DFT results

r2SCAN+rVV10 run on P42/nmc HfO2 with S replacing 1.56% of the anions, Hf32O63S supercell, zero stress (remark: the tetragonal cell is distorted, and is tetragonal only on average; the cell is held, and may deform if free) finished: mean Born effective charge of Hf = 5.20 e, mean Born effective charge of O = -2.61 e, mean Born effective charge of S = -1.88 e